Simulation summary

| Compound | System | Theory | Remark | Result |
|---|---|---|---|---|
| clean Mo(110) | acetone adsorbed, 1.12 nm² cell, gas at 10 Pa | transition-state theory on optB88-vdW//r2SCAN+rVV10 | not checked against measurements; the adsorbed molecule has a nearly broken bond | lg θeq for molecular adsorption at 250 °C, with no reactions considered 0.0 |
| splitting of Si3H8* into SiH3SiH2* and SiH3* on the silicon-terminated (10-12) face of TaSi2 already carrying 9.2 adsorbed chlorine atoms per square nanometer | 1.53 nm² cell | optB88-vdW//rev-vdW-DF2 | not checked against measurements; the surface itself rearranges; it may split as it lands; the layer rearranges into a higher form than its reference, and a lower one may exist; may include a further rebuilding of the surface; the layer is metastable | reaction energy relative to isolated adsorbed species, without coadsorbate interactions 1.62 eV |
| gaseous SiMe2(iPr) | name: isopropyldimethylsilicon | ωB97M-V without VV10//ωB97X-D3(BJ) | not checked against measurements | rotationally averaged electronic polarisability in the static limit 14.3 Å3 |
| zinc-blende Si0.5Ge0.5 | interstitial Zn, an ordered alloy, in the lowest form on its migration path | DFT-HSE06 | not checked against measurements | V_rel (q = 0) 13.9 Å3 |
| reaction Mo(N(CH3)2)2* → Mo(CH3NCH2)(N(CH3)2)* + H* on Si-terminated tetragonal MoSi2(112) | - | RPBE//rev-vdW-DF2 | the barrier may be too low, as DFT didn't follow the whole path | reaction barrier measured from the adsorbed reactant 0.79 eV |
| formation of [SbF(OH)4]²⁻ and H⁺ from [SbF(OH)3]⁻ and H2O in water | - | DLPNO-CCSD(T)/CBS//B3LYP-D4 plus ωB97M-V/SMD solvation with no outer waters and a literature proton hydration energy | the same calculation in ωB97M-V/SMD missed its lab check; the method's mean absolute error on like measurements is 4.4 log units | dissociation constant (pKa, 25 °C) 27.5 |
| polar o-phase (Pca21) Hf0.5Zr0.5O2 containing uncompensated O vacancies at a site concentration of 1.56% | (001) film at -2% biaxial strain, one quasi-random Hf16Zr16O63 cell, uniform polarization reversal with oxygen crossing the cation planes, through Pbcm | r2SCAN+rVV10 | this method missed its lab check; real films switch at far lower fields | Ec (intrinsic, max. path slope, forward) 18.3 MV/cm; backward-switching intrinsic Ec, from the steepest gradient of the energy–polarization path 18.2 MV/cm |
| gaseous Sn(SiH3)(CH3)3 | - | ωB97X-D3(BJ) | - | molecular dipole moment 0.91 D |
| wet-etch step in which H3PO4 in water breaks the Si-O bond of the SiO2 cluster model SiF3-OSi(OSiH3)3 | 3 further explicit waters, etchant at 1 mol/L, associative path | ωB97M-V/C-PCM//B3LYP-D4 | this method missed its lab check; the change with temperature is unreliable | decadic logarithm of the Eyring–Polanyi rate per bond in s⁻¹ at 80 °C with etchant at 1 mol dm⁻³ 3.3; decadic logarithm of the Eyring–Polanyi rate per bond in s⁻¹ at 160 °C with etchant at 1 mol dm⁻³ 3.0 |
| cubic In2O3 | native O interstitial, net spin 1 μB at charge -1 and 0 μB at charge -2 | DFT-r2SCAN | one charge is never the lowest (negative U); the host also self-traps holes; such barriers missed their lab check, and real ones can be far lower | Marcus-theory energy barrier to hole capture, initial charge -2 0.06 eV |
| wurtzite GaN containing 16.7 at.% yttrium relative to total cations | (0001) film at +1% biaxial strain, one quasi-random Ga40Y8N48 cell | r2SCAN+rVV10 | not checked against measurements | square of the thickness-mode electromechanical coupling factor kt 7.4 % |
| O vacancy with added H near the amorphous HfO2/amorphous SiO2 interface | 1.2 Å into the amorphous HfO2 from interface 1 | HISS | one site in one model; a metastable level in HSE06; the passivant doesn't stay bonded at the defect; the same calculation in HSE06 missed its lab check | Fermi level above the amorphous HfO2 VBM at which charge states +2 and +1 have equal formation energy 2.06 eV |